{"formula": "W", "sg": "Im-3m", "case": "dissolved Na", "xc": "PBEsol on r²SCAN geometries", "remark": "the same calculation in r2SCAN missed its lab check on differences between solutes", "Q_vac (equilibrium, from the most stable site) [eV]": 4.89}
{"formula": "Nb", "sg": "Im-3m", "case": "Ru impurity", "xc": "RPBE on r²SCAN geometries", "remark": "the same calculation in r2SCAN missed its lab check on differences between solutes", "Q_vac (equilibrium, from the most stable site) [eV]": 4.00}
{"formula": "Mo", "sg": "Im-3m", "case": "Fe impurity", "xc": "PBEsol on r²SCAN geometries", "remark": "the same calculation in r2SCAN missed its lab check on differences between solutes", "Q_vac (equilibrium, from the most stable site) [eV]": 3.99}
{"formula": "Ir", "sg": "Fm-3m", "case": "Ti impurity", "xc": "optB86b-vdW on r²SCAN geometries", "remark": "the same calculation in r2SCAN missed its lab check on differences between solutes; this route is in doubt", "Q_vac (equilibrium, from the most stable site) [eV]": 4.46}